Calculated properties

With r2SCAN, we obtain for the P_N defect (next to 2 Hf and 4 Y) in Y₄HfN₅ (I4/m, tetragonal) (1-in-15 replacement) a cell length a of 7.698 Å, a c of 4.856 Å, an average distance from the dopant site to its 6 nearest neighbors of 2.570 Å and a relative change in volume per atom of 3.634 %.

With PBEsol, we obtain for the (100) surface of UVC2 (Pnma) (11.0 Å film) (remark: doubtful: differences from other cells or methods may come from unequal k-meshes, smearings or other settings) a maximum atom-resolved spin moment of 1.317 μ_B.

With PBEsol, we obtain for Cs₂SnBrCl₃I₂ (Fmm2, orthorhombic) a ΔHf of -1.39 eV atom⁻¹.

With HISS, we obtain for a slab cut parallel to the (100) plane of TaWAu (about 8 Å thick, with silver in place of the outermost gold) an average DOS within approximately ±0.2 eV of the Fermi level of 0.498 states/eV per atom.

Calculations on ZrRuIrAl (110) (F4̄3m, cubic) (film thickness 6.6 Å) with LDA (remark: doubtful: it includes the strain energy of another functional's geometry) yield a surface energy per unit area of 2.59 J/m2.

Calculations on an isolated sheet of HfTa₂TiSe₈ (Cm, monoclinic) (number of layers: 2) with LDA yield an average DOS within approximately ±0.2 eV of the Fermi level of 0.484 states/eV per atom.

With HISS, we obtain for CaPd₆Cu₆ (C2/m, monoclinic) an average DOS within approximately ±0.4 eV of the Fermi level of 0.190 states/eV per atom.

Calculations on the Zn_Sb⁰ defect in Zn₂BiSbO₆ (R3̄, rhombohedral) (40 atoms per supercell) with WC yield a theoretical largest energy gap near the Fermi level of 1.639 eV and a theoretical energy gap between occupied and unoccupied states of 0.000 eV.

With PBEsol, we obtain for Zn₃Al₄Ga (R3̄m, rhombohedral) a bulk modulus B0 of 76 GPa.

Calculations on AgZnAsO₄ (I4̄, tetragonal) with LDA (remark: doubtful: it relaxed to a cell whose proportions differ from the given one's by over 8%) yield a softest optical mode frequency at q = 0 (negative if unstable) of 73.05 cm-1.

Calculations on CoCu₂Al₄ (C2/m, monoclinic) with BEEF-vdW yield an average DOS within approximately ±0.2 eV of the Fermi level of 0.492 states/eV per atom.

Calculations on a neutral I vacancy in Mn2Cl2BrI (Cm) (24-atom cell) with HSE06 (remark: doubtful: the cell, or its vacuum, may be too small for this result) yield a theoretical largest energy gap near the Fermi level of 1.964 eV and a theoretical energy gap between occupied and unoccupied states of 1.293 eV.